First-principles data

CdZnSeTe (R3m), (11-20) surface, 8.8 Å film by HSE06@PBE → E_vac − E_CBM 3.82 eV
rock-salt BaS (Fm-3m), (110) surface, 8.9 Å film by PBE0@PBE → E_vac − E_CBM 1.10 eV; vs measured: BaS (cubic, Fm-3m): electron affinity 0.84 eV (800 K)
cubic MgO (magnesium oxide) (Fm-3m), (110) surface plane, 19.3 Å thick film by DFT (r2SCAN) → E_vac − E_CBM 2.08 eV; vs measured: MgO (Fm-3m): electron affinity 1 eV
rhombohedral ordered CsCl0.5Br0.5 (R-3m), (10-10) surface plane, 7.4 Å thick film by DFT (PBE) → E_vac − E_CBM 1.42 eV